r²SCAN+rVV10 with HSE06 band edges run on V2AlC (0001) [P63/mmc] deposited on CuGaS2 (110) [I-42d] (remark: this method failed a lab check: a barrier's change between two metals on one substrate) finished: electron barrier = 0.749 eV, hole barrier = 1.43 eV
r²SCAN+rVV10 run on CrGeTe3 (0001) [R-3]/WSe2 (0001) [P63/mmc] interface finished: work of separation = 0.307 J/m², shortest distance across = 3.79 Å, interface dipole = -0.0329 eV